First-principles data

According to RPA@r²SCAN, Nb2Pd in P4/nmm has a formation energy of -0.24 eV/atom. According to SCAN, RhCr in Pm-3m, #221 (remark: doubtful: it includes the strain energy of another functional's geometry) has a formation energy of -0.02 eV/atom. According to r²SCAN+D3(BJ), C6H10BrNPbS2 in P-1, #2 has a formation energy of -0.25 eV/atom. According to vdW-DF2, Nb2LaSi2C in P4/mmm, #123 has a formation energy of -0.51 eV/atom. At the r²SCAN level, BiAuMg in P63/mmc, #194 shows a formation energy of -0.06 eV/atom. According to r²SCAN, SnNi2Sb in Amm2, #38 (remark: doubtful: it includes the strain energy of another functional's geometry) has a formation energy of -0.08 eV/atom. At the PET-OMAD-S (machine-learned potential) level, SnHg3Te3S in Cm, #8 shows a formation energy of -0.14 eV/atom. At the GGA-PBEsol level, Ni5Co3B8 in Cm, #8 shows a formation energy of -0.36 eV/atom. At the HSE level, SrRh2SiGe in I4mm shows a formation energy of -1.00 eV/atom. According to r²SCAN, BiIn4Ag2SbTe4 in C222, #21 has a formation energy of -0.29 eV/atom. At the PET-OMAD-S (machine-learned potential) level, Nb2Li2Se3S in P3m1, #156 shows a formation energy of -1.20 eV/atom. According to PET-OMat-S (machine-learned potential), Al10Cu2MoW3 in P4/mmm, #123 has a formation energy of -0.16 eV/atom. At the GGA-PBEsol level, Sn2NiPd4In in Amm2, #38 shows a formation energy of -0.43 eV/atom. According to GGA-PBEsol, CO2 in Pbcn, #60 (remark: doubtful: it includes the strain energy of another functional's geometry) has a formation energy of -1.25 eV/atom. According to GGA-PBEsol, RuScZr in Pmmm, #47 has a formation energy of -0.41 eV/atom. At the GGA-PBEsol level, InAgEr in P-62m, #189 shows a formation energy of -0.39 eV/atom.